DFT results

Crystal; System; Functional; Remark; Defect-induced O 1s core-level binding energy shift (initial-state approximation, single atom at 2.9 Å from the defect centre, lower-valued of 2 groups there) [eV]; Initial-state O 1s BE shift due to the defect for the atom with the higher of 2 distinct values 2.9 Å from its center [eV]; Defect-induced O 1s core-level binding energy shift (initial-state approximation, single atom at 3.0 Å from the defect centre, lower-valued of 2 groups there) [eV]; Mean initial-state O 1s core-electron binding energy shift (ΔCEBE) induced by the defect on 2 atoms lying 3.0 Å from its centre, the higher in value of 2 classes at that radius [eV]; Defect-induced O 1s BE shift in the initial-state approximation (one atom, 3.1 Å from the defect center) [eV]; Defect-induced Si 2p BE shift in the initial-state approximation (one atom, 3.3 Å from the defect center) [eV]
o-Hf₀.₅Zr₀.₅O₂(100) on a-SiO₂; "O vacancy (charge 0; 0.6 Å into the amorphous SiO2 from the interface; nearest its centre are O at 1.4 Å, O at 2.1 Å and Hf at 2.3 Å) in a stack"; PBEsol on HSE06 geometries; "atoms' shifts narrowly missed their lab check; one small model of the interface; the alloy is an ordered stand-in; includes a wider rearrangement of the stack"; -0.03; 0.03; -0.08; 0.01; 0.05; -0.20